Calculated properties

orthorhombic W₃B₂ in Immm | r2SCAN | calculated band gap 0.00 eV
rhombohedral CsNa₂Au₃Sb₂ in R3̄m | HSE06 | calculated band gap 0.58 eV
tetragonal BaMn₂Sn₂ in I4/mmm | r2SCAN | electrons per atom (filled shells, Ba 5p) 6.0 | band centre from the Fermi level (filled shells, Ba 5p) -13.87 eV | electrons per atom (filled shells, Mn 3d) 5.5 | band centre from the Fermi level (filled shells, Mn 3d) -3.58 eV | electrons per atom (filled shells, Sn 5s) 1.6 | band centre from the Fermi level (filled shells, Sn 5s) -7.65 eV
C16H16Cl2N4 in P-1 | r²SCAN+rVV10 | formation energy -0.04 eV/atom
Y2Rh3Au in R-3m | r2SCAN | mean Bader charge (Y) 1.67 e | mean Bader charge (Rh) -0.79 e | mean Bader charge (Au) -0.97 e
cubic Co₂VGe in Fm3̄m | r2SCAN | calculated whole band gap of the insulating spin 1.05 eV
orthorhombic Y₂Pt₄Al₃ in Cmce | r2SCAN | mean Bader charge (Y) 1.80 e | mean Bader charge (Pt) -2.32 e | mean Bader charge (Al) 1.89 e
Sr2CaWO6 in Pmmn | r²SCAN shifted to the HSE06 gap | onset of direct absorption at 1 per μm 4.63 eV | calculated onset above band gap 0.31 eV | onset of direct absorption at 10 per μm 4.94 eV | direct absorption at 589 nm 0.00 per μm | efficiency of an ideal solar cell 0.5 μm thick by direct absorption 0.0 %